When gaseous AlCl2(OCH2CF3) (name: dichloro(2,2,2-trifluoroethoxo)aluminium) is calculated with ωB97M-V//ωB97X-D3(BJ) (remark: not checked against measurements), the vertical ionization energy is 11.22 eV, the adiabatic ionization energy is 10.52 eV, the adiabatic electron affinity is 1.05 eV and the anion vertical detachment energy is 2.74 eV.
When gaseous GeMe(OH)3 (name: trihydroxy(methyl)germane) is calculated with r²SCAN-D4//ωB97X-D3(BJ) (remark: not checked against measurements), the vertical ionization energy is 10.22 eV and the adiabatic ionization energy is 9.84 eV.
When gaseous Ti(OEt)3 (name: triethoxotitanium) is calculated with r²SCAN-D4//ωB97X-D3(BJ) (remark: not checked against measurements), the vertical ionization energy is 6.45 eV, the adiabatic ionization energy is 6.20 eV, the adiabatic electron affinity is 0.00 eV and the anion vertical detachment energy is 0.11 eV.
We ran B2GP-PLYP-D3(BJ)//ωB97X-D3(BJ) on gaseous SiMe(NH2) (name: amido(methyl)silicon) (remark: not checked against measurements) and found that its vertical ionization energy is 8.26 eV and its adiabatic ionization energy is 7.81 eV.
When gaseous GaH2(OEt) (name: ethoxodihydridogallium) is calculated with ωB97M-V//ωB97X-D3(BJ) (remark: not checked against measurements), the vertical ionization energy is 10.02 eV, the adiabatic ionization energy is 9.16 eV, the adiabatic electron affinity is 0.24 eV and the anion vertical detachment energy is 1.11 eV.
When gaseous SnCl2(PMe3) (name: dichloro(trimethylphosphine)tin) is calculated with r²SCAN-D4//ωB97X-D3(BJ) (remark: not checked against measurements), the vertical ionization energy is 8.13 eV, the adiabatic ionization energy is 7.77 eV, the adiabatic electron affinity is 0.80 eV and the anion vertical detachment energy is 2.08 eV.
We ran B2GP-PLYP-D3(BJ)//ωB97X-D3(BJ) on gaseous WBr4 (name: tungsten tetrabromide) (remark: not checked against measurements) and found that its vertical ionization energy is 7.71 eV, its adiabatic ionization energy is 7.59 eV, its vertical electron affinity is 1.64 eV, its adiabatic electron affinity is 2.17 eV and its anion vertical detachment energy is 2.67 eV.
We ran PBE0-D3(BJ)//ωB97X-D3(BJ) on gaseous MoO2(NH2)2 (name: diamidodioxomolybdenum) (remark: not checked against measurements) and found that its vertical ionization energy is 9.58 eV, its adiabatic ionization energy is 9.45 eV, its adiabatic electron affinity is 1.03 eV and its anion vertical detachment energy is 2.19 eV.